Simulation summary

Within DFT (PBEsol), PtSnSb (P2/m) is found to have a ρ of 10.35 g/cm^3, a formation energy ΔE_cp relative to the most competing phases of 34 meV atom⁻¹ and a N(E_F) of 0.45 per eV per atom.